First-principles data

At the r2SCAN+U+rVV10 level, NaWO2F5 in No. 42 shows a magnetic moment of 0.00 μB/atom.

At the B3LYP level, SnTi3O8 in No. 71 shows a magnetic moment of 0.00 μB/atom.

At the r2SCANh level, TiAlLiO4 in No. 62 shows a magnetic moment of 0.00 μB/atom.

According to DFT-r2SCAN, CuOs2Ru3V3Ge in No. 160 has a magnetic moment of 0.00 μB/atom.

According to r2SCANh, Ga2LiPS2 in No. 36 has a magnetic moment of 0.00 μB/atom.

At the HSEsol level, Ni3Hf3Sb4 in No. 220 shows a magnetic moment of 0.00 μB/atom.

According to DFT-HSE06, CsBSe2 in No. 167 has a magnetic moment of 0.00 μB/atom.

According to DFT-HSE06, Cu2GeO3 in No. 15 has a magnetic moment of 0.00 μB/atom.

At the r2SCAN+rVV10 level, InAgSe2 in No. 160 shows a magnetic moment of 0.00 μB/atom.

According to DFT-r2SCAN, AgMgScSe3 in R3m has a magnetic moment of 0.00 μB/atom.

According to DFT-r2SCAN, RuRb2As2 in No. 227 has a magnetic moment of 0.34 μB/atom.

At the r2SCAN+rVV10 level, GaCdAgTe3 in No. 8 shows a magnetic moment of 0.00 μB/atom.

At the r2SCAN+rVV10 level, ZrC2N4 in No. 60 shows a magnetic moment of 0.00 μB/atom.

According to DFT-r2SCAN, MnLa2BaN5 in No. 140 has a magnetic moment of 0.01 μB/atom.

At the r2SCAN+rVV10 level, BiPb2In in No. 187 shows a magnetic moment of 0.00 μB/atom.

At the DFT-r2SCAN level, MgGa2GeN4 in I-42m shows a magnetic moment of 0.00 μB/atom.